Simulation summary

With DFT-PBE, we obtain for In$_3$Al$_3$As$_2$PBi$_3$ (Cm) a transverse speed of sound in a polycrystal of 2.040 km/s and an elastic Debye temperature of 215.9 K. With MACE-MPA-0 (machine-learned potential), we obtain for RbKHgO2 (Cmcm) a transverse speed of sound in a polycrystal of 1.704 km/s and an elastic Debye temperature of 195.5 K. With PET-OMat-S (machine-learned potential), we obtain for Y$_3$Au$_3$Se$_4$S$_2$ (R3) a transverse speed of sound in a polycrystal of 1.413 km/s and an elastic Debye temperature of 158.2 K. Calculations on AlHf$_3$C (Cmcm) with DFT-PBEsol yield a transverse speed of sound in a polycrystal of 3.038 km/s and an elastic Debye temperature of 389.3 K.